Calculated properties

When $\mathrm{V_{O}}$ in melt-quenched amorphous silicon-nitrogen-oxygen (40 at.% Si, 40 at.% N and 20 at.% O) (mean over sites) is calculated with HSE (remark: this method failed its lab check in oxides; a learned potential made the glass), the defect U_eff, charge state +1 is -0.32 eV.
We ran HSE on $\mathrm{Cl_{N}}$ in melt-quenched amorphous silicon-nitrogen-oxygen (36.4 at.% Si, 18.2 at.% N and 45.5 at.% O) (mean over sites) (remark: this method failed its lab check in oxides; a learned potential made the glass; HSE06 spreads holes too much in silica; only 1 of 6 sites gave a value) and found that its defect U_eff, charge state +1 is -0.37 eV and its defect U_eff, charge state 0 is 2.86 eV.
We ran HSE on $\mathrm{Ni_{Hf}}$ in melt-quenched amorphous hafnium-silicon-oxygen (16.7 at.% Hf, 16.7 at.% Si and 66.7 at.% O) (mean over sites) (remark: this method failed its lab check; a learned potential made the glass; only 1 of 6 sites gave a value) and found that its defect U_eff, charge state -1 is 1.32 eV.
When $\mathrm{Ag_{i}}$ in melt-quenched amorphous aluminum-magnesium-oxygen (28.6 at.% Al, 14.3 at.% Mg and 57.1 at.% O) (mean over sites) is calculated with HSE (remark: this method failed its lab check; a learned potential made the glass; only 2 of 6 sites gave a value), the defect U_eff, charge state +2 is 0.48 eV.
When $\mathrm{Co_{Si}}$ in melt-quenched amorphous Si$_{3}$N$_{4}$ (mean over sites) is calculated with HSE (remark: this method failed its lab check in oxides; a learned potential made the glass), the defect U_eff, charge state -2 is 2.51 eV.
When $\mathrm{Ag_{i}}$ in melt-quenched amorphous lanthanum-aluminum-oxygen (20 at.% La, 20 at.% Al and 60 at.% O) (mean over sites) is calculated with HSE (remark: this method failed its lab check; a learned potential made the glass; only 3 of 6 sites gave a value), the defect U_eff, charge state +2 is 0.31 eV.